Simulation summary

PBE0-D3(BJ) on r²SCAN+rVV10 geometries run on glassy SrTiO3, reaction Sr-O + H2O → Sr-OH + H-O of one molecule with one Sr-O bond, at one 2.41 Å bond picked for a low product, with the attacked Sr bonded to 7 O, and the leaving O to 1 Ti and 3 Sr at angles of 98°, 112° and 116° to the bond (remark: the same calculation in r2SCAN+rVV10 missed its lab check on reaction energies; a learned potential made the glass; other bonds change too; the search is unsure in glasses with a metal; the attacked bond doesn't fully break) finished: ΔE_rxn (vs. free molecule + empty glass, negative = favourable) = -1.26 eV
r²SCAN on r²SCAN+rVV10 geometries run on glassy Hf2Si2O5N2, reaction Si-N + HF → Si-F + H-N of one molecule with one Si-N bond, at one 1.68 Å bond picked as typical, with the attacked Si bonded to 3 O and 1 N, and the leaving N to 2 Si and 1 Hf at angles of 117° and 121° to the bond (remark: the same calculation in r2SCAN+rVV10 missed its lab check on reaction energies; a learned potential made the glass; other bonds change too; the search is unsure in glasses with a metal; the molecule splits at another bond first) finished: ΔE_rxn (vs. free molecule + empty glass, negative = favourable) = -0.49 eV
optB88-vdW//rev-vdW-DF2 run on the reaction AlH(CH3)F* → AlH(CH3)* + F* on Al-terminated RuAl(100) (remark: this method puts whole depositions too far uphill) finished: ΔE_rxn (species adsorbed separately) = 0.77 eV
rev-vdW-DF2 run on elementary step SiICH3* + * → SiCH3* + I* on tetragonal MoSi2(112) with Si termination (remark: not checked against measurements; the surface itself rearranges) finished: ΔE_rxn (species adsorbed separately) = -0.31 eV
r²SCAN+rVV10//rev-vdW-DF2 run on the reaction CH3CH* → CH3* + CH* on Ni/Si-terminated NiSi(010) (axes b < a < c) (remark: not checked against measurements) finished: ΔE_rxn (species adsorbed separately) = -0.27 eV
rev-vdW-DF2 run on bond cleavage in Ta(NH2)Cl3* yielding Ta(NH2)Cl2* + Cl* on ε-TaN(10-11) terminated by N atoms (remark: this method puts whole depositions too far uphill) finished: ΔE_rxn (species adsorbed separately) = -0.63 eV
rev-vdW-DF2 run on surface step Ru(CH2CHCH2)2* + O* → Ru(CH2CHCH2)(CH2CCH2)* + OH* on the (0001) face of ruthenium (remark: this method puts whole depositions too far uphill) finished: ΔE_rxn (species adsorbed separately) = 0.32 eV
optB88-vdW//rev-vdW-DF2 run on Rh(CH3)(CO)2* fragmentation step giving Rh(CO)2* + CH3* on an Rh(111) slab (remark: this method puts whole depositions too far uphill) finished: ΔE_rxn (species adsorbed separately) = 0.00 eV
rev-vdW-DF2//r²SCAN+rVV10 run on Cu2O(100) with a bridging OH density of 5.6 nm⁻², as a model of the native oxide on Cu, reaction O-H* + Hf(MeCp)2Me(OMe) → O-Hf(MeCp)2(OMe)* + CH4 (Hf(MeCp)2Me(OMe) = methoxo(methyl)bis(methylcyclopentadienyl)hafnium), slab cell with a surface area of 1.43 nm² (remark: not checked against measurements) finished: reaction energy from the separated reactants to the adsorbed products = -2.24 eV, energy of the separated products relative to the separated reactants = -2.04 eV, energy of desorption of the volatile product = 0.19 eV
rev-vdW-DF2//r²SCAN+rVV10 run on otherwise clean Si(001) 2×1 surface with one Sn atom in the nearest equivalent outermost-layer site not bonded to the site, reaction H* + H* → H2(g) (recombinative desorption) at neighbouring atoms of two dimers in one row (Si-H and Si-H), lateral cell area of 2.36 nm² (remark: not checked against measurements; a bare dimer is flat rather than buckled in some state) finished: E_rxn to fully separated products = 1.45 eV, pre-desorption reaction energy (to adsorbed products) = 1.95 eV
RPBE//rev-vdW-DF2 run on Ti(NH)Br2(a) → Ti(NH)Br(a) + Br(a) on TiN(100)-N/Ti (remark: this method puts whole depositions too far uphill) finished: ΔE_rxn (species adsorbed separately) = 0.77 eV
r²SCAN+rVV10//rev-vdW-DF2 run on C2H2(ads) → 2 CH(ads) on RhAl(110) with Al/Rh termination (remark: not checked against measurements) finished: ΔE_rxn (species adsorbed separately) = 1.43 eV
r²SCAN+rVV10//rev-vdW-DF2 run on reaction NbHCp2* → NbH(Cp)* + (Cp)* on Si-terminated NbSi2(10-12) (remark: this method puts whole depositions too far uphill) finished: ΔE_rxn (species adsorbed separately) = -1.27 eV
r²SCAN+rVV10 run on 4H-SiC(0001) with single-bilayer steps and hydrogen passivation everywhere but the reaction site, reaction Br* + H* → HBr(g) (recombinative desorption) at an atom of a step's edge and a top atom bonded to it (C-Br and Si-H), lateral cell area of 2.62 nm² (remark: not checked against measurements) finished: E_rxn to fully separated products = 1.95 eV
rev-vdW-DF2 run on the reaction CH3NC(CH3)NCH2* + O* → CH3NC(CH3)NCH* + OH* on Ni(111) (remark: not checked against measurements) finished: ΔE_rxn (species adsorbed separately) = 0.14 eV
optB88-vdW//rev-vdW-DF2 run on CHC(CF3)O(a) → CHC(CF2)O(a) + F(a) on the Cu(111) facet (remark: not checked against measurements) finished: ΔE_rxn (species adsorbed separately) = 0.75 eV
RPBE//rev-vdW-DF2 run on CH3CHCHC(a) → CH2CHCHC(a) + H(a) on the Ir(111) facet (remark: not checked against measurements) finished: ΔE_rxn (species adsorbed separately) = -0.03 eV
r²SCAN+rVV10//rev-vdW-DF2 run on surface reaction cyclo[C(CHCH)CHCHCHCHCH](ads) → cyclo[C(CHCH)CCHCHCHCH](ads) + H(ads) on Mo(321) (remark: not checked against measurements) finished: ΔE_rxn (species adsorbed separately) = -0.21 eV
RPBE//rev-vdW-DF2 run on H loss from cyclic CH2CH2CH2CH2CH* to cyclic CH2CH2CH2CHCH* and adsorbed H on Al-terminated Al3Ta(110) (remark: not checked against measurements) finished: ΔE_rxn (species adsorbed separately) = 0.82 eV
rev-vdW-DF2//r²SCAN+rVV10 run on bare W(110), reaction WCl5 → WCl4* + Cl* at a full inhibitor layer of bis(dimethylamino)dimethylsilane (bound by SiMe2(NMe2)2 → SiC4H12N* + C2H6N*; 1.3 per nm²), 1.48 nm² cell (remark: not checked against measurements) finished: reaction energy from the separated reactants to the adsorbed products = -3.39 eV
r²SCAN+rVV10 run on amorphous MoO3 with an OH density of 4.1 nm⁻², as a model of native Mo oxide, reaction O-H* + Ru(C6H6)(chd) → O-Ru(C6H6)(chd·H)* (Ru(C6H6)(chd) = (benzene)(1,3-cyclohexadiene)ruthenium), slab cell with a surface area of 1.46 nm² (remark: not checked against measurements; one patch of a glass that a learned potential made) finished: reaction energy from the separated reactants to the adsorbed products = -1.79 eV
r²SCAN+rVV10 run on amorphous carbon-doped silicon oxide (SiCOH) with a methyl/Si molar ratio of two thirds (represented by Si27C18O45H54), reaction Si-CH3 + NH3 → Si-NH2 + CH4 of one molecule with one Si-CH3 bond, one bond chosen for product stability, 1.83 Å long, coordination 3 O + 1 C at the attacked Si and 3 H + 1 Si at the leaving C, angles to the bond at that C 110°, 111°, 113° (remark: this method missed its lab check on reaction energies; the glass is a bond-switching model) finished: ΔE_rxn (vs. free molecule + empty glass, by-product removed to the gas phase, negative = favourable) = -0.81 eV
RPBE//rev-vdW-DF2 run on Ni(TMEDA)Cl2* conversion to Ni(TMEDA)Cl* by reaction with Al(C2H5)3* (by-product Al(C2H5)3Cl*) on the Al/Ni-terminated NiAl(110) slab, tmeda: tetramethylethylenediamine (remark: this method puts whole depositions too far uphill) finished: ΔE_rxn (species adsorbed separately) = -0.69 eV
r²SCAN on r²SCAN+rVV10 geometries run on amorphous SiO2 of ordinary density, built by bond switching, reaction Si-O + HF → Si-F + H-O of one molecule with one Si-O bond, at one 1.63 Å bond picked as typical, with the attacked Si bonded to 4 O, and the leaving O to 2 Si at an angle of 130° to the bond (remark: the same calculation in r2SCAN+rVV10 missed its lab check on reaction energies; the glass is a bond-switching model) finished: ΔE_rxn (vs. free molecule + empty glass, negative = favourable) = 0.02 eV
optB88-vdW//r²SCAN+rVV10 run on bare TiSi2 (C54) (001), reaction HfCl4 → HfCl3* + Cl* at a full inhibitor layer of 3-hexyne (bound by hexyne → C6H9* + H*; 2.6 per nm²), slab cell with a surface area of 1.57 nm² (remark: not checked against measurements; other bonds change too; the slab has a lower form) finished: reaction energy from the separated reactants to the adsorbed products = 0.66 eV
optB88-vdW//rev-vdW-DF2 run on reaction TaCl5* + SiCl3* → TaCl4* + SiCl4* on the Si-terminated TaSi2(10-12) surface (remark: this method puts whole depositions too far uphill) finished: ΔE_rxn (species adsorbed separately) = 0.60 eV
rev-vdW-DF2//r²SCAN+rVV10 run on non-crystalline TiO2 with 4.1 surface OH groups per square nanometer, reaction Ru(tmm)(CO)3 → Ru(tmm)(CO)2* + CO (Ru(tmm)(CO)3 = tricarbonyl(trimethylenemethane)ruthenium) at a full inhibitor layer of acetic acid (bound by AcOH + OH* → C2H3O2* + H2O; 4.1 per nm²), slab cell with a surface area of 1.46 nm² (remark: not checked against measurements; one patch of a glass that a learned potential made) finished: reaction energy from the separated reactants to the adsorbed products = 0.87 eV, energy of the separated products relative to the separated reactants = 1.00 eV
rev-vdW-DF2 run on reaction Al(CH3)F2* → AlF2* + CH3* on Al-terminated γ-TiAl(110) (remark: this method puts whole depositions too far uphill) finished: ΔE_rxn (species adsorbed separately) = 0.60 eV
PBE0-D3(BJ) on r²SCAN+rVV10 geometries run on hydrogenated a-SiCN containing 39 atom % H (Si36N22C28H54 supercell), reaction Si-C + CH3OH → Si-OCH3 + H-C of one molecule with one Si-C bond, scission of a representative 1.9 Å bond, with 1 N and 3 C around the attacked silicon and 1 H and 3 Si around the leaving carbon, whose other bonds lie 104°, 110° and 121° from it (remark: the same calculation in r2SCAN+rVV10 missed its lab check on reaction energies; the glass is a bond-switching model) finished: ΔE_rxn (vs. free molecule + empty glass, negative = favourable) = 1.63 eV
optB88-vdW//r²SCAN+rVV10 run on amorphous HfO2 bearing 6.7 fluorine atoms per square nanometer, reaction MoF6 → MoF5* + F* (with one of the surface's O pulled off it and onto the Mo in the product's settled form), slab cell with a surface area of 1.19 nm² (remark: not checked against measurements; one patch of a glass that a learned potential made; the slab has a lower form) finished: reaction energy from the separated reactants to the adsorbed products, with the surface annealed = -2.11 eV
RPBE//rev-vdW-DF2 run on surface decomposition of SiF3CH3* to SiF2CH3* + F* on the Si termination of CoSi2(111) (remark: not checked against measurements) finished: ΔE_rxn (species adsorbed separately) = 0.18 eV
r²SCAN+rVV10 run on amorphous GeO2, reaction Ge-O + HF → Ge-F + H-O of one molecule with one Ge-O bond, at one 1.76 Å bond picked as typical, with the attacked Ge bonded to O at 1.74, O at 1.76, O at 1.76 and O at 1.77 Å, and the leaving O to 2 Ge at an angle of 126° to the bond (remark: this method missed its lab check on reaction energies; a learned potential made the glass; the attacked bond doesn't fully break) finished: ΔE_rxn (vs. free molecule + empty glass, negative = favourable) = -0.11 eV